Simulation summary

Mo<sub>3</sub>CrN<sub>4</sub> (11-20) surface (P-6m2), 7.0 Å film / DFT (PBE) (remark: doubtful) / density of states within about 0.2 eV of the Fermi level: 0.609 states/eV per atom
MnFeCo (Fmm2) / DFT (PBEsol) (remark: doubtful) / density of states within about 0.2 eV of the Fermi level: 1.584 states/eV per atom / mean Fermi velocity: 2.345 10⁵ m/s / spin polarisation near the Fermi level: 7.76 %
alpha-Cr (111) surface, 4.9 Å film / r2SCAN meta-GGA / density of states within about 0.2 eV of the Fermi level: 1.178 states/eV per atom
cubic TaC / MS2 / density of states within about 0.2 eV of the Fermi level: 0.312 states/eV per atom / mean Fermi velocity: 9.717 10⁵ m/s
Ta (Im-3m) / DFT (PBEsol) / density of states within about 0.2 eV of the Fermi level: 1.329 states/eV per atom / mean Fermi velocity: 6.071 10⁵ m/s
Co<sub>2</sub>PtAl (Pmmm) / DFT (PBEsol) / density of states within about 0.2 eV of the Fermi level: 1.172 states/eV per atom / mean Fermi velocity: 2.308 10⁵ m/s / spin polarisation near the Fermi level: -62.98 % / largest spin moment on one atom: 1.144 μB
PtAuSn<sub>8</sub> (100) surface (C222), 12.9 Å film / WC (remark: doubtful: the cells may differ in a second way, such as a distortion that only some of them made, so their differences needn't come from the stated change) / density of states within about 0.2 eV of the Fermi level: 0.452 states/eV per atom
RuIr (001) surface (Pmmn), 14.2 Å film / rev-vdW-DF2 / density of states within about 0.2 eV of the Fermi level: 1.225 states/eV per atom
ZnSiSb<sub>2</sub> (11-20) surface (R3m), 10.7 Å film / optB88-vdW (remark: doubtful) / density of states within about 0.2 eV of the Fermi level: 0.264 states/eV per atom
RuNiAl<sub>2</sub>, (110)-oriented film, about 10 Å thick / DFT (PBE) / density of states within about 0.2 eV of the Fermi level: 0.521 states/eV per atom
δ′-NbN (P63/mmc) / DFT (PBE) / density of states within about 0.2 eV of the Fermi level: 0.201 states/eV per atom / mean Fermi velocity: 4.733 10⁵ m/s
Sn<sub>2</sub>CGe (10-10) surface (P6<sub>3</sub>mc), 16.9 Å film / r2SCAN meta-GGA / density of states within about 0.2 eV of the Fermi level: 0.368 states/eV per atom
VCrP<sub>2</sub>Se<sub>8</sub> (C2), 2D sheet, 1 layer / rVV10 / density of states within about 0.2 eV of the Fermi level: 0.393 states/eV per atom / spin polarisation near the Fermi level: 72.98 % / largest spin moment on one atom: 2.700 μB
CoNiSi2 (Pmn21), (010) surface, 10.3 Å film / r2SCAN meta-GGA / density of states within about 0.2 eV of the Fermi level: 0.648 states/eV per atom
TiAl (P-6m2), (11-20) surface, 7.1 Å film / r2SCAN meta-GGA / density of states within about 0.2 eV of the Fermi level: 0.739 states/eV per atom
MoSi<sub>2</sub>C<sub>3</sub> (010) surface (Imm2), 14.5 Å film / DFT (PBE) / density of states within about 0.2 eV of the Fermi level: 0.376 states/eV per atom